Simulation summary

PtCoCa2N (P4/mmm, tetragonal), neutral antisite Co on the Pt sublattice (Co_{Pt}), 30-site supercell; r²SCAN (remark: doubtful); average outward displacement of the defect's nearest neighbors: 0.050 Å; largest displacement of a host atom: 0.068 Å
Cu9Ag (Pmmm, orthorhombic), neutral Cu vacancy defect (v_{Cu}) (site 3 of 5), 40-site supercell; r²SCAN; average outward displacement of the defect's nearest neighbors: -0.030 Å; largest displacement of a host atom: 0.107 Å
HfTi3C2 (P-3m1), neutral Ti-on-Hf antisite, 36-atom cell; r²SCAN; average outward displacement of the defect's nearest neighbors: -0.034 Å; largest displacement of a host atom: 0.034 Å
InAl5Sb6 (Pm), neutral Sb-on-Al antisite (site 5 of 5), 24-atom cell; r²SCAN; average outward displacement of the defect's nearest neighbors: 0.232 Å; largest displacement of a host atom: 0.303 Å
Zn3Pd4Mg (P4/mmm, tetragonal), neutral antisite Pd on the Zn sublattice (Pd_{Zn}) (site 2 of 3), 32-site supercell; r²SCAN; average outward displacement of the defect's nearest neighbors: 0.013 Å; largest displacement of a host atom: 0.116 Å
TaHf2S4Se2 (P3m1, trigonal), neutral antisite Ta on the Hf sublattice (Ta_{Hf}) (next to 6 S), 36-site supercell; r2SCAN+rVV10; average outward displacement of the defect's nearest neighbors: -0.048 Å; largest displacement of a host atom: 0.054 Å
InNbTi2 (P4/mmm, tetragonal), neutral antisite In on the Nb sublattice (In_{Nb}), 32-site supercell; r²SCAN; average outward displacement of the defect's nearest neighbors: 0.067 Å; largest displacement of a host atom: 0.067 Å
CuCa4 (Pm-3m, cubic), neutral Ca vacancy defect (v_{Ca}) (12-fold site), 40-site supercell; r²SCAN; average outward displacement of the defect's nearest neighbors: 0.000 Å; largest displacement of a host atom: 0.020 Å
NbZr6C7 (R-3m, rhombohedral), neutral Zr vacancy defect (v_{Zr}) (site 2 of 3), 42-site supercell; r²SCAN (remark: doubtful: the cell's symmetry or starting geometry may have kept it from a lower structure); average outward displacement of the defect's nearest neighbors: 0.131 Å; largest displacement of a host atom: 0.141 Å
AuCu3 (Pmmm), neutral Au-on-Cu antisite (next to 4 Au and 8 Cu), 32-atom cell; r²SCAN; average outward displacement of the defect's nearest neighbors: 0.060 Å; largest displacement of a host atom: 0.118 Å
GaCuPd2Sc4 (R-3m, rhombohedral), neutral antisite Pd on the Sc sublattice (Pd_{Sc}) (8-fold site), 32-site supercell; r²SCAN; average outward displacement of the defect's nearest neighbors: -0.012 Å; largest displacement of a host atom: 0.259 Å
Rb2Li2ZrTe4 (C2), neutral Li-on-Zr antisite, 36-atom cell; r²SCAN; average outward displacement of the defect's nearest neighbors: -0.168 Å; largest displacement of a host atom: 0.852 Å
CuRuSrO5 (C2/c, monoclinic), neutral Sr vacancy defect (v_{Sr}), 32-site supercell; r²SCAN; average outward displacement of the defect's nearest neighbors: 0.072 Å; largest displacement of a host atom: 0.257 Å
Ti6ZnBi (Pm-3), neutral Bi-on-Zn antisite, 32-atom cell; r²SCAN; average outward displacement of the defect's nearest neighbors: 0.099 Å; largest displacement of a host atom: 0.099 Å
PtNi5Al6 (P4/mmm), neutral Al vacancy (site 3 of 3), 48-atom cell; r²SCAN; average outward displacement of the defect's nearest neighbors: -0.037 Å; largest displacement of a host atom: 0.063 Å
AlNiRuMn (F-43m, cubic), neutral Ni vacancy defect (v_{Ni}), 32-site supercell; r²SCAN; average outward displacement of the defect's nearest neighbors: -0.042 Å; largest displacement of a host atom: 0.056 Å
PtSc3C (Imma, orthorhombic), neutral antisite Sc on the Pt sublattice (Sc_{Pt}), 30-site supercell; r²SCAN; average outward displacement of the defect's nearest neighbors: 0.426 Å; largest displacement of a host atom: 0.496 Å
PtRhFe4 (F-43m, cubic), neutral antisite Rh on the Pt sublattice (Rh_{Pt}), 24-site supercell; r²SCAN; average outward displacement of the defect's nearest neighbors: -0.005 Å; largest displacement of a host atom: 0.006 Å
NbPd5Al (P4/mmm), neutral Al vacancy, 28-atom cell; r²SCAN; average outward displacement of the defect's nearest neighbors: -0.034 Å; largest displacement of a host atom: 0.039 Å
Mo3Nb2N5 (P-6m2, hexagonal), neutral Mo vacancy defect (v_{Mo}) (site 2 of 2), 40-site supercell; r²SCAN; average outward displacement of the defect's nearest neighbors: 0.069 Å; largest displacement of a host atom: 0.132 Å
Al3GaCu4Y2 (P-4m2, tetragonal), neutral antisite Ga on the Y sublattice (Ga_{Y}), 30-site supercell; r²SCAN; average outward displacement of the defect's nearest neighbors: 0.005 Å; largest displacement of a host atom: 0.265 Å
Zr2IrCo3 (R-3m), neutral Ir vacancy, 24-atom cell; PBEsol; average outward displacement of the defect's nearest neighbors: -0.032 Å; largest displacement of a host atom: 0.049 Å
ZrLa3Sb5 (P63/mcm, hexagonal), neutral La vacancy defect (v_{La}), 36-site supercell; r²SCAN; average outward displacement of the defect's nearest neighbors: 0.003 Å; largest displacement of a host atom: 0.193 Å
CuAu6Pd (P4/mmm, tetragonal), neutral Au vacancy defect (v_{Au}) (next to 8 Au and 4 Pd), 32-site supercell; r²SCAN; average outward displacement of the defect's nearest neighbors: -0.046 Å; largest displacement of a host atom: 0.057 Å